DFT results

delafossite CuGaO2 in R-3m
functional: Boltzmann equation in the hybrid HSE06
wave-like tunneling fraction of κ<sub>L</sub> at room temperature from the Boltzmann transport equation with HSE06: 0.52 %
max-to-min anisotropy ratio of the phonon thermal conductivity at room temperature from HSE06 BTE calculations: 1.84
lattice contribution to the thermal conductivity at room temperature, minimized over direction (Boltzmann equation, HSE06 hybrid functional): 24.32 W/m-K
average phonon broadening relative to mode frequency at room temperature from the BTE with the HSE06 hybrid functional: 1.52 %
directionally averaged HSE06 κ<sub>L</sub> at room temperature: 31.14 W/m-K

zinc-blende CdTe in F-43m
functional: at 0 K, r2SCAN
maximum r<sub>ij</sub>^S: 6.96 pm/V
largest product of refractive index cubed and clamped Pockels coefficient: 143.6 pm/V
best-direction ratio of clamped n³r to the dielectric constant along the field: 13.43 pm/V

rhombohedral In<sub>6</sub>TeO<sub>12</sub> in R-3, No. 148
functional: DFT-HSE06
calculated E<sub>g</sub>^dir: 2.89 eV
calculated band-gap energy (incl. SOC): 2.89 eV

orthorhombic Fe<sub>2</sub>Sc<sub>2</sub>S<sub>5</sub> in Cmc2<sub>1</sub>, No. 36
functional: DFT-r2SCAN
elastic shear modulus: 33 GPa
Young's modulus E: 88 GPa